Calculated properties

- orthorhombic GaInAsP in Pmm2, periodic 3/3 multilayer: DFT (PBE) In–neighbour distance averaged over the 4 closest atoms 2.599 Å